Calculated properties

According to PBE, La2MgSi2 (space group P4/mbm) has a heat of formation of -0.66 eV atom⁻¹.

According to r²SCAN, monoclinic HgBaBO3 (space group C2/m, #12) has a heat of formation of -2.27 eV atom⁻¹.

According to r2SCAN+rVV10, tetragonal RbGeBr3 (rubidium germanium bromide) (space group P4/mbm, #127) has a heat of formation of -1.17 eV atom⁻¹.

At the r²SCAN level, triclinic Cr3K4O6Cl7 (space group P-1, #2) shows a heat of formation of -1.85 eV atom⁻¹.

According to r²SCAN, rhombohedral In2RhLi2 (space group R-3m, #166) has a heat of formation of -0.46 eV atom⁻¹.

According to r²SCAN, triclinic Pr10Si6O20CN6 (space group P1, #1) has a heat of formation of -2.96 eV atom⁻¹.

According to r²SCAN, trigonal TaTi6Zr2 (space group P3m1, #156) has a heat of formation of 0.07 eV atom⁻¹.

According to r2SCAN+rVV10, cubic Cd3HgTe4 (space group P-43m, #215) has a heat of formation of -0.42 eV atom⁻¹.

According to PBE, rhombohedral CuBa2O2Cl (space group R-3m, #166) has a heat of formation of -2.16 eV atom⁻¹.

At the PBE level, triclinic NiY6I10 (space group P-1, #2) shows a heat of formation of -1.24 eV atom⁻¹.

According to r2SCAN+U+rVV10, MnSiO3 (space group P21/c) has a heat of formation of -2.69 eV atom⁻¹. When MnSiO3 (rhodonite, P-1) is measured, the formation enthalpy is -1320.9 kJ/mol (298.15 K).

According to r²SCAN, monoclinic Mo7B2C3 (space group C2/m, #12) has a heat of formation of -0.21 eV atom⁻¹.